Simulation summary

At the PET-OMat-S (machine-learned potential) level, InAl3Sb4 in R3m, no. 160 (with the lattice vectors of InGa3Sb4) shows a lowest zone-center optical phonon frequency (negative if imaginary) of 31.06 cm-1.
According to SevenNet-l3i5 (machine-learned potential), Mg7La in P4/mmm, no. 123 (under biaxial strain of -2% in the (001) plane) has a lowest zone-center optical phonon frequency (negative if imaginary) of 86.43 cm-1.
According to SevenNet-l3i5 (machine-learned potential), Ru3CoNi4 in P2/m, no. 10 has a lowest zone-center optical phonon frequency (negative if imaginary) of 50.33 cm-1.
According to MACE-MPA-0 (machine-learned potential), KLi7O4 in P-43m, no. 215 has a lowest zone-center optical phonon frequency (negative if imaginary) of -81.83 cm-1.